* NH4LiBeF4 (Pna21): DFT-r2SCAN m_e* (DOS) 0.65 mₑ, conduction band effective density of states N_c at 300 K 1.3e+19 per cm³, E_CB2 − E_CB1 1.28 eV, effective mass of holes 19 mₑ, density-of-states mass m_d* for holes 15 mₑ, effective valence band density of states (300 K) 1.5e+21 per cm³
* chalcopyrite-ordered GaSb₀.₅As₀.₅: r2SCAN+rVV10 m_e* (DOS) 0.042 mₑ, conduction band effective density of states N_c at 300 K 2.2e+17 per cm³, E_CB2 − E_CB1 0.62 eV, effective mass of holes 0.32 mₑ, density-of-states mass m_d* for holes 0.61 mₑ, effective valence band density of states (300 K) 1.2e+19 per cm³
* CsCuAlF₆ (cesium copper aluminum fluoride) (#62): DFT-r2SCAN m_e* (DOS) 9.5 mₑ, conduction band effective density of states N_c at 300 K 7.3e+20 per cm³, spacing of the two lowest conduction bands in the spin channel of the CBM 0.00 eV, effective mass of holes 13 mₑ, density-of-states mass m_d* for holes 12 mₑ, effective valence band density of states (300 K) 1e+21 per cm³
* Zr-Pt-Ga-Bi compound Zr₂Pt₂GaBi (#122): DFT-r2SCAN m_e* (DOS) 1.1 mₑ, conduction band effective density of states N_c at 300 K 2.7e+19 per cm³, E_CB2 − E_CB1 0.00 eV, effective mass of holes 1.1 mₑ, density-of-states mass m_d* for holes 3.4 mₑ, effective valence band density of states (300 K) 1.6e+20 per cm³
* Ca4SmO(BO3)3 (Cm): DFT-r2SCAN m_e* (DOS) 0.75 mₑ, conduction band effective density of states N_c at 300 K 1.6e+19 per cm³, E_CB2 − E_CB1 0.49 eV, effective mass of holes 3.2 mₑ, density-of-states mass m_d* for holes 3.4 mₑ, effective valence band density of states (300 K) 1.6e+20 per cm³
* LiLuCl₄ (lithium lutetium chloride) (#13): r2SCAN+rVV10 m_e* (DOS) 2.6 mₑ, conduction band effective density of states N_c at 300 K 1e+20 per cm³, E_CB2 − E_CB1 0.00 eV, effective mass of holes 3.4 mₑ, density-of-states mass m_d* for holes 4.6 mₑ, effective valence band density of states (300 K) 2.5e+20 per cm³
* NaAm₃Ti₂Sb₂O₁₄ (#12): DFT-r2SCAN m_e* (DOS) 4.6 mₑ, conduction band effective density of states N_c at 300 K 2.4e+20 per cm³, spacing of the two lowest conduction bands in the spin channel of the CBM 0.01 eV, opposite-spin CB edge relative to the overall CB minimum 0.19 eV, effective mass of holes 5.0 mₑ, density-of-states mass m_d* for holes 3.2 mₑ
* spinel CdAl2S4 (Fd-3m): DFT-r2SCAN m_e* (DOS) 0.96 mₑ, conduction band effective density of states N_c at 300 K 2.4e+19 per cm³, E_CB2 − E_CB1 0.00 eV, effective mass of holes 0.86 mₑ, density-of-states mass m_d* for holes 6.2 mₑ, effective valence band density of states (300 K) 3.9e+20 per cm³
* RbPb2PuBr8 (P2/m): r2SCAN+rVV10 m_e* (DOS) 7.6 mₑ, conduction band effective density of states N_c at 300 K 5.2e+20 per cm³, spacing of the two lowest conduction bands in the spin channel of the CBM 0.00 eV, opposite-spin CB edge relative to the overall CB minimum 1.22 eV, density-of-states mass m_d* for holes 13 mₑ, effective valence band density of states (300 K) 1.1e+21 per cm³
* CrCl₂ (chromium chloride) (#14): r2SCAN+U m_e* (DOS) 8.5 mₑ, conduction band effective density of states N_c at 300 K 6.2e+20 per cm³, spacing of the two lowest conduction bands in the spin channel of the CBM 0.00 eV, effective mass of holes 5.4 mₑ, density-of-states mass m_d* for holes 6.4 mₑ, effective valence band density of states (300 K) 4.1e+20 per cm³
* CsCoCl₃·2H₂O (#54): r2SCAN+U m_e* (DOS) 20 mₑ, conduction band effective density of states N_c at 300 K 2.2e+21 per cm³, spacing of the two lowest conduction bands in the spin channel of the CBM 0.00 eV, effective mass of holes 6.1 mₑ, density-of-states mass m_d* for holes 7.0 mₑ, effective valence band density of states (300 K) 4.6e+20 per cm³
* half-Heusler NbRuSb (F-43m): DFT-r2SCAN m_e* (DOS) 0.67 mₑ, conduction band effective density of states N_c at 300 K 1.4e+19 per cm³, E_CB2 − E_CB1 1.18 eV, effective mass of holes 0.69 mₑ, density-of-states mass m_d* for holes 2.8 mₑ, effective valence band density of states (300 K) 1.2e+20 per cm³